DFT results

According to rev-vdW-DF2, tetragonal Li1 Sb1 Te2 in P4̄2₁m (remark: doubtful: it includes the strain energy of another functional's geometry) has an E_f of -0.40 eV/atom. At the PET-MAD-S 1.6 (machine-learned potential) level, a (112̄0)-oriented trigonal ordered Cd₀.₅Hg₀.₅BeS₂ surface in P3m1 (slab thickness = 5.6 Å) shows a surface energy σ of 0.23 J m⁻².